Calculated properties

Si (silicon), complex of a substitutional Ge atom and a Si interstitial, charge -1, spin 1/2, about Cs symmetry, nucleus: Si with 3 Si at 2.29 to 2.47 Å and 1 Ge at 2.50 Å, part of the defect, 2.5 Å from the atom with the most spin | PBEsol on HSE06 geometries (remark: probably depends on the cell's size; sensitive to the k-mesh; the isotropic part lacks core polarization) | ²⁹Si isotropic hf coupling (A_xx + A_yy + A_zz)/3: -9.72 MHz | ²⁹Si anisotropic hyperfine parameter b (with A∥ = a + 2b): -10.6 MHz